r2SCAN+D3(BJ)-ATM run on Ga3PtY (I-4m2), neutral Pt on the Ga site (5-fold site), simulation box of 25 atoms finished: density of states within about 0.4 eV of the Fermi level = 0.403 states/eV per atom
DFT-PBE run on AlAsPdTi (Pmn21) finished: density of states within about 0.4 eV of the Fermi level = 0.735 states/eV per atom
DFT-PBEsol run on Si5Sn7 (P3m1), Al on the Sn site (site 6 of 7), dopant: Al, 14.3% finished: density of states within about 0.4 eV of the Fermi level = 0.221 states/eV per atom
DFT-PBEsol run on CN2Zr3 (P-1), O on the N site (site 1 of 3), site fraction 1/8 finished: density of states within about 0.4 eV of the Fermi level = 0.286 states/eV per atom
DFT-PBE run on hcp Cd (P63/mmc), Ag substitutional, site fraction 1/36 finished: density of states within about 0.4 eV of the Fermi level = 0.283 states/eV per atom
DFT-PBEsol run on C3NTi2Zr2 (R3m), Nb on the Ti site (next to 6 C), dopant: Nb, 12.5% finished: density of states within about 0.4 eV of the Fermi level = 0.240 states/eV per atom
r2SCAN+rVV10 run on modderite (AsCo), (010) slab, 3.5 Å thick layer finished: density of states within about 0.4 eV of the Fermi level = 0.650 states/eV per atom, spin polarisation near the Fermi level = -15.18 %, largest spin moment on one atom = 0.285 μB
DFT-PBE run on Nb4BCP2 (P-3m1), neutral C-on-P antisite, 32-atom cell finished: density of states within about 0.4 eV of the Fermi level = 0.262 states/eV per atom
LAK run on GeNiPdSi (Pmm2), Cu on the Ni site, dopant: Cu, 25% finished: density of states within about 0.4 eV of the Fermi level = 0.352 states/eV per atom
DFT-PBE run on CdPbTe2 (R-3m), Al on the Pb site, dopant: Al, 14.3% finished: density of states within about 0.4 eV of the Fermi level = 0.171 states/eV per atom
DFT (LDA) run on Li2ScTa (Pmm2) finished: density of states within about 0.4 eV of the Fermi level = 0.779 states/eV per atom, shear modulus (Hill average) = 15.95 GPa, Young's modulus (Hill average) = 43.94 GPa
DFT-r2SCAN run on Ca5Sr (C2/m), La on the Sr site, site fraction 1/6 finished: density of states within about 0.4 eV of the Fermi level = 1.143 states/eV per atom